DFT results

- SiO2 on the (001) surface of Si0.75Ge0.25 constrained in plane to the silicon lattice, O vacancy (charge 0; 2.7 Å into the amorphous SiO2 from the interface; nearest its centre are Si at 1.2 Å, Si at 1.5 Å and O at 2.1 Å) in a stack: PBEsol on HSE06 geometries (remark: atoms' shifts narrowly missed their lab check; one small model of the interface; the alloy is an ordered stand-in) defect-induced initial-state Si 2p core-level shift for one atom 1.2 Å from the defect center -0.13 eV, defect-induced initial-state Si 2p core-level shift for one atom 1.5 Å from the defect center -0.18 eV, defect-induced initial-state O 1s core-level shift for one atom 2.1 Å from the defect center 0.05 eV, defect-induced initial-state O 1s binding-energy shift for one atom 2.4 Å from the defect center (lower-valued of 2 site types at that distance) 0.04 eV, defect-induced O 1s BE shift without final-state effects (one atom 2.4 Å from the defect center, higher signed value of the 2 site types there) 0.10 eV, defect-induced initial-state O 1s core-level shift for one atom 2.5 Å from the defect center -0.05 eV
- molybdenite (molybdenum disulfide) (P6_3/mmc, No. 194), silicon at an interstitial site: DD-RSH-CAM (remark: a lower state may be missing; this method missed its lab check) transition level ε(2+/+) measured from the VBM 0.81 eV, transition level ε(2+/+) measured down from the CBM 0.66 eV, transition level ε(+/2-) measured from the VBM 1.04 eV, transition level ε(+/2-) measured down from the CBM 0.42 eV
- Cr3Si-type Mo3Sn: RPBE (remark: not checked against measurements) ρ₀λ figure of merit in the constant-mean-free-path approximation 10.1 ×10⁻¹⁶ Ω m²
- the reaction CH2CCH* + O* → CHCCH* + OH* on Mo(321): rev-vdW-DF2 (remark: not checked against measurements) reaction energy relative to isolated adsorbed species, without coadsorbate interactions 0.38 eV
- amorphous ZrO2, one H2 molecule: transition-state theory on rev-vdW-DF2 on r²SCAN+rVV10 geometries (remark: not checked against measurements; a learned potential made the glass; for the intact gas, which may also react with the glass; uncertain by an order of magnitude or more; a real film may be far more permeable; in some cells the gas reacts beyond the saddle, or a lower path may be missing) lg P at 25 °C (permeability P in mol/(m·s·Pa), dilute permeant, median over 5 cells) -50.1, lg P at 200 °C (permeability P in mol/(m·s·Pa), dilute permeant, median over 5 cells) -36.7, lg P at 400 °C (permeability P in mol/(m·s·Pa), dilute permeant, median over 5 cells) -29.9
- 2×1-reconstructed Si(001) with rebonded SB steps, otherwise H-terminated, reaction Si2H6(g) → Si2H5* + H* (dissociative adsorption) at two neighbouring rebonded atoms at a step's foot (bare Si and bare Si), surface cell area 4.73 nm²: transition-state theory on RPBE//r²SCAN+rVV10 (remark: r2SCAN+rVV10 missed its lab check on barriers) log10(rate/s⁻¹) per free site from the gas at 1 Torr, 400 °C 0.3, log10(rate/s⁻¹) per free site from the gas at 1 Torr, 600 °C 0.8, log10(rate/s⁻¹) per free site from the gas at 1 Torr, 800 °C 1.2, log10(rate/s⁻¹) per free site from the gas at 1 Torr, 1000 °C 1.5
- adsorbed AlI on Al/Rh-terminated RhAl(110): optB88-vdW//rev-vdW-DF2 (remark: the same calculation in rev-vdW-DF2 missed its lab check) Ead (negative = bound) -3.04 eV, formation energy referenced to solid Al and gas-phase HI and H2 -2.72 eV
- otherwise hydrogen-covered 4H-SiC(11-20), reaction SiH2Cl2(g) → SiHCl2* + H* (dissociative adsorption; SiHCl2 goes to the C atom and H to the Si atom) at two bonded surface atoms (bare Si and bare C), surface cell area 1.07 nm²: r²SCAN+rVV10 (remark: this method missed its lab check on barriers) activation barrier relative to the adsorbed state 0.12 eV, ΔE‡ measured from the infinitely separated reactants -0.38 eV, Ea,rev 2.08 eV, overall reaction barrier, maximum energy rise from any state to a subsequent state 0.12 eV
- the gas-phase reaction AsCl2I → AsCl2 + I: ωB97M(2)//PBE0-D3(BJ) bond dissociation enthalpy at 298 K 187.5 kJ mol⁻¹
- alpha-Al2O3 (R-3c), interstitial O next to interstitial O, charge +2, spin 1, about C1 symmetry, nucleus: O with 1 O at 1.38 Å and 2 Al at 1.84 to 1.85 Å, part of the defect, 2.07 Å from the atom with the most spin: r²SCAN on HSE06 geometries (remark: in a test radical the isotropic part was over 25% off the all-electron value) ¹⁷O isotropic hyperfine coupling constant -38.2 MHz, uniaxial hyperfine constant b of the oxygen-17 nucleus (A∥ = a + 2b) -20.9 MHz
- a-In–Ga–Zn–O with cation ratio In:Ga:Zn = 1:3:6, In atom (neighbours O at 2.04, 2.09, 2.18, 2.18 and 2.42 Å; nearest metal Ga at 3.04 Å; 5.27 Å from the defect) at an O vacancy holding one H (charge 0; as H on metal; the missing O was bonded to 2 In, 1 Ga and 1 Zn; nearest metals In at 1.9 Å, Zn at 2.0 Å, Ga at 2.6 Å, In at 2.6 Å and Zn at 3.0 Å): LAK on r²SCAN geometries (remark: not checked against measurements; a learned potential made the glass; the isotropic part lacks core polarization; this form is never the stable one in HSE06) Fermi contact term for ¹¹⁵In 87.0 MHz, ¹¹⁵In hyperfine coupling tensor principal component (smallest in magnitude) 75.0 MHz, A_mid(¹¹⁵In) (hyperfine principal value of intermediate magnitude) 76.0 MHz, largest-magnitude eigenvalue of the In-115 hyperfine matrix 110 MHz
- hydroxylated (101) face of α-cristobalite SiO2 with 4.9 OH nm⁻² present as single silanols, band of the torsion of OH bonded to Si (mixed with the bend of OH bonded to Hf; one mode per cell) at the reacting site after the step Hf-O-H* + SiH3(NiPr2) → Hf-O-SiH3* + HNiPr2 (earlier: HfCl4 binds at O-H and loses Cl as HCl, then H2O replaces the grafted group's Cl with OH, releasing HCl (three times)), 1.6 nm² supercell: r²SCAN+rVV10 (remark: such values missed their lab check in r2SCAN+rVV10; the product may have lower forms) ν̃_harm 822 cm⁻¹, harmonic frequency with H replaced by D 598 cm⁻¹
- alpha-GeSe (Pnma), As on Ge's site: HSE06 hybrid DFT (remark: this method missed its lab check) most positive thermodynamically stable charge state 1 e, lowest thermodynamically stable charge state -1 e
- rhombohedral (R3m) InGaZnO4 in which 6.25% of the In is replaced by Sc ([Sc] = 7.7×10²⁰ cm⁻³), crystalline, Ga and Zn in distinct layers, ordered neutral dopants, lattice constants fixed at pristine r2SCAN values, SOC neglected: TASK on r²SCAN geometries (remark: not checked against measurements) VBM energy of the doped crystal relative to the pristine VBM, after alignment at the host cores -0.002 eV, unfolded weight at the valence band edge Ev 100 %, atom-projected weight of Sc at the valence band edge EV 0.0 %, shift of the conduction band minimum on doping, referenced to the host atomic cores 0.067 eV, spectral weight retained by the conduction band edge 99 %, Sc contribution to the conduction band minimum 0.3 %
- gas-phase ion-pair formation e⁻ + ZnMe(NSi2H6) → Zn(NSi2H6)⁻ + CH3⁺ + e⁻: r²SCAN-D4//ωB97X-D3(BJ) (remark: not checked against measurements) 0 K thermochemical threshold energy 11.15 eV
- bare NiSi(010), in the setting Pnma, whose b is the shortest axis, surface Ni atom (bonded to 4 Si, and to Cl of the adsorbate; 0.2 Å above the adsorbate-free surface's top heavy atom) beside reacted SiMe2Cl2 (split into C2H6ClSi (on Ni and Si) and Cl (on Si)), coverage 0.89 per nm²: RPBE ΔSCF on r²SCAN+rVV10 geometries (remark: its lab check passed, but had no case like this; the thin slab distorts; the surface is metastable, as it has a lower form; other products may be lower) Ni 2p3/2 CLS relative to the substrate component -0.89 eV